DFT results

At the HSE06 level, Y3NbO7 (space group C2221) shows a calculated smallest valence-to-conduction band separation at the same k-point of 4.66 eV. At the r2SCAN level, ZnMgAs₂ (space group P2₁2₁2₁) shows a cell volume per atom of 20.8 Å³/atom. According to PBEsol, Cd₂BaLi₆O₆ (space group R3̄) has a net magnetization of 0.00 μB/atom. According to the study of adsorption in HSE06 (starting from r2SCAN's structures), an AlCa₃As₃(100) slab (space group Pnma) has an adsorption energy E_ads of CO calculated with the HSE06 hybrid functional of -0.32 eV. At the band alignment (HSE06, as a correction to r2SCAN) level, the (001) surface of AgNbO3 (space group P21/c) (against: water) (remark: about 1.1 eV less on a face of like energy) shows an energy difference E_C − E(H⁺/H₂) at pH 7 (HSE06, vacuum scale) of -0.44 eV and a lower of the HSE06 driving forces for hydrogen and oxygen evolution at pH 7 of -0.44 eV. According to HSE06, B3 beryllium selenide has a calculated smallest valence-to-conduction band separation at the same k-point of 5.44 eV. When it is measured, the smallest direct gap is 5.5 eV (zincblende, direct gap at zone centre). At the r2SCAN level, MgLi₆Te₄ (space group P4₂/nmc) shows a formation energy per atom of -1.16 eV atom⁻¹. According to r2SCAN+rVV10, Pt2Bi5 (space group C2/c) has a cell volume per atom of 27.0 Å³/atom. According to r2SCAN, CdZr₃B₄ (space group P6̄m2) has a shear modulus of elasticity of 65 GPa and a Young's modulus (Y) of 172 GPa. According to r2SCAN, Bi₈Zr₁₂CsN₈ (space group R3̄m) has a cell volume per atom of 22.5 Å³/atom. At the r2SCAN+rVV10 level, AlBeMgAgTe₄ (space group Pc) shows a net magnetization of 0.00 μB/atom. According to PBEsol, the (011) surface of ZrTaN3 (space group Cmcm) has a surface energy γ of 1.36 J m⁻². At the DD-RSH-CAM with spin-orbit coupling level, BeCu₂SiTe₄ (space group I4̄) shows a calculated E_gap of 1.26 eV. According to r2SCAN, a Ga₂Ta₈CsSb₄(001) slab (space group P4/mmm) has a r2SCAN energy change on adsorption of H₂ without dissociation of -0.09 eV. At the r2SCAN level, interstitial H in TmMg2 (space group P63/mmc) (remark: 4f moments left out) shows a binding energy for single-H insertion of 0.57 eV, a lattice volume expansion due to a single hydrogen interstitial of 1.5 Å3 and a Δμ_tot of the cell upon incorporation of a single H atom of 0.00 μ_B. At the r2SCAN level, an InPt(101̄) slab (space group C2/m) shows a vacuum work function of 4.56 eV. At the r2SCAN level, CsGaTiGeO6 (space group C2) shows a cell volume per atom of 22.2 Å³/atom. At the HSE06 level, GaPd₂NaSe₄ (space group I4̄2d) shows a net magnetization of 0.00 μB/atom. According to HSEsol, Be₈Mg₃PbTe₁₂ (space group P1) has a ρ of 5.06 g/cm³. At the r2SCAN+U level, Ti8O13 (space group R-3) shows a shear modulus of elasticity of 67 GPa and a Young's modulus (Y) of 176 GPa. According to HSE06 with spin-orbit coupling, mullite-type Al₄Bi₂O₉ has a minimum direct gap minus fundamental gap from HSE06 with spin-orbit coupling of 0.00 eV and a HSE06 band gap reduction due to spin-orbit coupling of 0.17 eV. According to r2SCAN, a dilute As solute in Co16Si15As (space group P1) has an enthalpy of solution of the dopant of 0.64 eV, a dopant solution energy at the solubility limit of 1.05 eV, a dopant relaxation volume of 3.1 Å3 and a solute-vacancy binding energy of 0.34 eV. At the r2SCAN+rVV10 level, Sn₁₆In₃₁MoTe₁₆ (space group P2) shows a bulk modulus B_0 of 38 GPa. At the r2SCAN level, Rh2TlAs2 (space group Amm2) shows an elongation of the equilibrium crystal habit of 1.05, an ECS flatness of 5.93, a fraction of the Wulff shape covered by the predominant {hkl} family of 73 %, an average surface energy of the equilibrium crystal shape of 0.32 J m⁻², a 5 nm particle formation energy of -0.300 eV atom⁻¹ and an ECS sphericity of 0.58.